First-principles data

Q: What does r²SCAN give for Al3GaN4 (No. 215)?
A: The volume is 10.7 Å³/atom.

Task: estimate the r2SCAN+rVV10 result for CuSn3O4 (No. 38).
Answer: volume 16.9 Å³/atom

Task: estimate the r2SCAN+D3(BJ) result for LaH2I (P-3m1).
Answer: volume 20.8 Å³/atom

Q: What does r²SCAN give for MgTlAsCl6 (P312)?
A: The volume is 28.9 Å³/atom.

Q: What does EAM (force field) give for gamma titanium aluminide?
A: The volume is 16.7 Å³/atom.

Task: estimate the SevenNet-0 (machine-learned potential) result for TaV4CN4 (No. 156).
Answer: volume 9.4 Å³/atom

Q: What does GGA-PBEsol give for InAl5P3Bi3 (No. 156)?
A: The volume is 26.4 Å³/atom.

Task: estimate the rev-vdW-DF2 result for magnesium bromide (MgBr2) (No. 166).
Answer: volume 26.6 Å³/atom